Computed values

An H atom (neighbours Ga at 1.60 Å (which has 3 O), Ga at 2.05 Å (4 O); nearest O at 2.52 and 2.68 Å) at an O vacancy holding one H (charge 0; as H on metal; the missing O was bonded to 2 In and 2 Ga; nearest metals Ga at 1.9 Å, Ga at 2.1 Å, In at 2.2 Å, In at 2.6 Å and Ga at 3.4 Å) in amorphous In-Ga oxide (In:Ga = 2:1) was studied in HSE06 on r²SCAN geometries (remark: not checked against measurements; a learned potential made the glass; the structure isn't a minimum in HSE06; it may ionize in a larger cell; this form is never the stable one in HSE06), where its isotropic hyperfine coupling a_iso(¹H) equals 28.6 MHz, its ¹H hyperfine interaction along the principal axis of weakest coupling equals 21.1 MHz, its A_mid(¹H) (hyperfine principal value of intermediate magnitude) equals 22.0 MHz and its ¹H HFCC (largest-magnitude principal component) equals 42.6 MHz.
Within r2SCAN, an H atom (neighbours Zn at 1.72 Å (which has 4 O), In at 1.93 Å (3 O); nearest O at 2.43 and 2.47 Å) at an O vacancy holding one H (charge 0; as H on metal; the missing O was bonded to 2 In, 1 Ga and 1 Zn; nearest metals In at 2.0 Å, Zn at 2.2 Å, Ga at 2.4 Å, In at 2.9 Å and Ga at 3.5 Å) in amorphous In-Ga-Zn oxide (In:Ga:Zn = 2:3:1) (remark: not checked against measurements; a learned potential made the glass; it may ionize in a larger cell; this form is never the stable one in HSE06) is found to have an isotropic hyperfine coupling a_iso(¹H) of 113 MHz, a ¹H hyperfine interaction along the principal axis of weakest coupling of 110 MHz, an A_mid(¹H) (hyperfine principal value of intermediate magnitude) of 111 MHz and a ¹H HFCC (largest-magnitude principal component) of 117 MHz.
Within LAK on r²SCAN geometries, an H atom (neighbours Zn at 1.61 Å (which has 3 O), In at 2.13 Å (4 O); nearest O at 2.50 and 2.81 Å) at an O vacancy with one H 2.6 Å away (charge 0; as H on metal; the missing O was bonded to 1 Ga and 3 Zn; the metals nearest to the vacant site are Ga at 2.0 Å, Zn at 2.3 Å, Zn at 2.6 Å, Zn at 2.8 Å and Zn at 3.3 Å) in underdense amorphous InGaZnO4 of density 5.53 g/cm³ (remark: not checked against measurements; a learned potential made the glass; the structure isn't a minimum in HSE06; it may ionize in a larger cell; this form is never the stable one in HSE06) is found to have an isotropic hyperfine coupling a_iso(¹H) of 24.2 MHz, a ¹H hyperfine interaction along the principal axis of weakest coupling of 22.8 MHz, an A_mid(¹H) (hyperfine principal value of intermediate magnitude) of 23.0 MHz and a ¹H HFCC (largest-magnitude principal component) of 26.9 MHz.
Within HSE06 on r²SCAN geometries, an H atom (neighbours Zn at 1.67 Å (which has 3 O), In at 2.22 Å (4 O); nearest O at 2.82 and 2.96 Å) at an O vacancy holding one H (charge 0; as H on metal; the missing O was bonded to 2 In and 1 Zn; nearest metals Zn at 2.0 Å, In at 2.1 Å, In at 2.6 Å, Zn at 2.8 Å and Zn at 3.0 Å) in amorphous In-Zn oxide (In:Zn = 1:5) (remark: not checked against measurements; a learned potential made the glass; it may ionize in a larger cell; this form is never the stable one in HSE06) is found to have an isotropic hyperfine coupling a_iso(¹H) of 126 MHz, a ¹H hyperfine interaction along the principal axis of weakest coupling of 120 MHz, an A_mid(¹H) (hyperfine principal value of intermediate magnitude) of 122 MHz and a ¹H HFCC (largest-magnitude principal component) of 136 MHz.